Computed values

## Sr₂TiTaO₆ (Fm3̄m, #225), neutral interstitial N (Nᵢ), 30-atom cell
LDA results
DOS within ~0.4 eV of E_F: 0.303 states/eV per atom

## RhGaSe₃ (P2₁/m, #11)
HSE06+D3 results
calculated E_g^dir: 1.777 eV

## Pd₃Ge(010) surface (Pnma, #62), 3.9 Å film
SG4 results
vacuum work function: 4.40 eV

## FeBi₂F₈ (C2/m, #12)
HSE results
mean atomic volume: 14.9 A^3/atom

## CaLaAgSi3 (Fmmm), Ge substituting for Si (site 1 of 2), 1 in 12
BEEF-vdW results
DOS within ~0.4 eV of E_F: 0.390 states/eV per atom

## Mg3Bi2 (R-3c), (0001) surface, 17.2 Å film
GGA-PBEsol results
IP: 5.02 eV

## Zr₆NbRh₅(001) surface (Immm, #71), 13.7 Å film
GGA-PBEsol results
DOS within ~0.2 eV of E_F: 0.804 states/eV per atom

## Fe₃Co₄NiB₄ (Cmm2, #35), Ag incorporated on the Fe sublattice (Ag_Fe) (next to 4 B, 8 Co, 1 Fe and 2 Ni), 1 in 9
r²SCAN results
DOS within ~0.4 eV of E_F: 0.575 states/eV per atom
DOS spin polarization near E_F: -56.25 %
net μ_spin per cell: 35.48 μB
maximum local spin moment: 2.655 μB

## HfCuSi₂(100) surface (P4/nmm, #129), 9.1 Å film
LDA results
vacuum work function: 4.71 eV

## MgRh₆Si₄ (P6̄m2, #187)
r²SCAN results
DOS within ~0.4 eV of E_F: 0.363 states/eV per atom

## Rb₃SbF₆ (R3, #146), Sn incorporated on the Sb sublattice (Sn_Sb), 1 in 4
PET-OMat-S (machine-learned potential) results
ΔE_sub: 0.23 eV

## CdSr₂Ca₂O₅ (Cm, #8)
r²SCAN results
calculated electronic band gap: 3.21 eV

## Zr₂ZnN (P6₃/mmc, #194), neutral Zn vacancy defect (Vac_Zn), 32-atom cell
GGA-PBEsol results
DOS within ~0.4 eV of E_F: 0.571 states/eV per atom

## TaPd₃(100) surface (Pmmn, #59), 9.1 Å film
HISS results
DOS within ~0.2 eV of E_F: 0.524 states/eV per atom

## TbHg (Pm3̄m, #221)
r²SCAN results
calculated electronic band gap: 0.00 eV

## HfFeCoGa (F4̄3m, #216), Ir incorporated on the Co sublattice (Ir_Co), 1 in 8
r²SCAN results
unit-cell edge length a: 5.984 angstrom
mean dopant–neighbour distance over the 8 closest atoms: 2.637 angstrom
volume change per atom: 1.320 %

## La₃B₄ (Immm, #71)
HSE results
DOS within ~0.2 eV of E_F: 0.520 states/eV per atom

## Zr5Ti3N4 (Pmm2), neutral H interstitial, 36-atom cell, from the pure elements
r²SCAN results
remark: doubtful: a label or description may not fit the structure that was computed
E_f: -0.62 eV

## Fe₃Co₂Ni(110) surface (P4mm, #99), 3.5 Å film
HISS results
remark: doubtful
vacuum work function: 4.08 eV

## CaAl2Si2-type BaMg₂As₂(112̄0) surface, 11.2 Å film
GGA-PBEsol results
IP: 4.04 eV

## Sr₂Zn₄Ga₃Ge (C222, #21), neutral Zn-on-Ga antisite defect (Zn_Ga) (5-fold site), 30-atom cell, from the pure elements
r²SCAN results
E_f: 0.50 eV

## SrCu₃Si₂(101̄0) surface (P6₃/mmc, #194), 7.0 Å film
vdW-DF-cx results
remark: doubtful: it includes the strain energy of another functional's geometry
surface energy γ: 1.70 J/m^2

## NbMo3Se6Te2 (P3m1), neutral Te vacancy (site 2 of 2), 36-atom cell, from the pure elements
r2SCAN+rVV10 results
E_f: 2.49 eV

## Fe₄PtNi₃ (P4/mmm, #123), neutral Ni vacancy defect (Vac_Ni) (site 2 of 3), 32-atom cell
BEEF-vdW results
DOS within ~0.4 eV of E_F: 0.784 states/eV per atom
DOS spin polarization near E_F: -52.51 %
net μ_spin per cell: 52.6 μB
maximum local spin moment: 2.781 μB

## Hf₅ZrAlAs₂ (Amm2, #38)
GGA-PBEsol results
ΔE_f: -0.66 eV/atom

## Sc2InGaO6 (R3)
HSEsol results
calculated largest E_g near the Fermi energy: 4.787 eV
calculated electronic gap between occupied and empty levels: 4.787 eV

## Ga₂BAs₂Sb(100) surface (Imm2, #44), 5.8 Å film
HSE results
calculated E_g^dir: 1.017 eV

## WMo₂VTe₈ (P6̄m2, #187), Sb incorporated on the W sublattice (Sb_W), 1 in 4
rVV10 results
remark: doubtful: the moment doesn't fit the electron count, so bands are partly filled on this k-mesh
calculated electronic gap between occupied and empty levels: 0.000 eV

## Sr3VN3 (Cmcm), neutral N vacancy (site 1 of 2), 28-atom cell
r²SCAN results
net μ_spin per cell: 1 μB

## V₅S₈ (pentavanadium octasulfide) (C2/m, #12), In incorporated on the vanadium sublattice (In_V) (site 3 of 3), 1 in 10
PBEsol+DMFT results
largest persistent d-electron local moment in the paramagnet: 1.998 μB
highest instantaneous on-site magnetic moment of the d electrons: 2.443 μB

## CoCu₄, slab cut parallel to the (0001) plane, about 10 Å thick ({111} on the underlying cubic axes), with Ru for the outermost Cu
HSE results
remark: doubtful
vacuum work function: 5.64 eV

## NbGe₂ (niobium digermanide) (P6₄22, #181), (0001)-oriented surface, 6.8 Å film
HSE12 results
vacuum work function: 4.35 eV